Q: What does HSE06 on r2SCAN+rVV10 geometries give for a bilayer of GaSe-type GaInS2 (S-In-Ga-S from the bottom) on PtSe2 in AbC BccB stacking (registry given bottom first, anions in caps, strained to a shared lattice constant a) (remark: not checked against measurements)?
A: The calculated band gap is 1.96 eV.

Task: estimate the DD-r2SCAN result for a Mn-on-Hf substitution (MnHf) in hafnon (HfSiO4) (net magnetization 3 μB (q = 0), 4 μB (q = -1)).
Answer: transition level above valence band (0/-1) 1.67 eV and transition level below conduction band (0/-1) 6.91 eV